Task: estimate the rev-vdW-DF2 result for a neutral vacant Nb site in TiTa$_2$NbMo$_4$ (R$\bar{3}$m) (32-atom supercell).
Answer: DOS within ~0.4 eV of E$_F$ 0.966 states/eV per atom

Q: What does WC give for Pb substituting for Ge in Heusler FeCo2Ge (Fm-3m) (12.5% Pb)?
A: The DOS within ~0.4 eV of E$_F$ is 1.119 states/eV per atom, the degree of spin polarisation around E$_F$ is -64.82 %, the total magnetic moment per cell is 43.21 Bohr magnetons and the largest atomic spin magnetic moment is 2.809 Bohr magnetons.

Q: What does DFT (PBEsol) give for a neutral Al-on-Ag antisite (next to 6 Ag, 1 Al and 7 Mg) in Mg3Ag4Al (R-3m) (32-atom cell)?
A: The DOS within ~0.4 eV of E$_F$ is 0.251 states/eV per atom.

Q: What does DFT (PBEsol) give for a substitutional Ba impurity at the La site in La$_2$Cu$_2$O$_5$ (P4$_2$/m) (1 of 8 replaced)?
A: The DOS within ~0.4 eV of E$_F$ is 0.377 states/eV per atom.

Q: What does r2SCAN-L give for Hf substituting for Zr in ZrIrIn5 (P4/mmm) (1 in 4)?
A: The DOS within ~0.4 eV of E$_F$ is 0.435 states/eV per atom.

Q: What does AM05 give for Pt$_6$Ni$_5$P (Immm)?
A: The DOS within ~0.4 eV of E$_F$ is 1.359 states/eV per atom, the degree of spin polarisation around E$_F$ is -39.44 % and the largest atomic spin magnetic moment is 0.678 Bohr magnetons.

Q: What does optB88-vdW give for Ba2SrCa (F-43m)?
A: The DOS within ~0.4 eV of E$_F$ is 1.477 states/eV per atom.

Q: What does LAK give for TiTa2Nb2C4 (Cm)?
A: The DOS within ~0.4 eV of E$_F$ is 0.382 states/eV per atom.

Task: estimate the MS-PBEl result for TiMo$_2$Si$_2$C$_5$ (P3m1).
Answer: DOS within ~0.4 eV of E$_F$ 0.482 states/eV per atom

Task: estimate the optB88-vdW result for AuCu6Sn5 (P-6m2).
Answer: DOS within ~0.4 eV of E$_F$ 0.364 states/eV per atom

Task: estimate the hybrid DFT (HSE06) result for YTaN2 (Pnma).
Answer: DOS within ~0.4 eV of E$_F$ 0.110 states/eV per atom

Task: estimate the DFT (r2SCAN) result for Ca substituting for Sr (site 1 of 2) in LiSr3Ru2O9 (P-3) (1 in 9).
Answer: DOS within ~0.4 eV of E$_F$ 0.580 states/eV per atom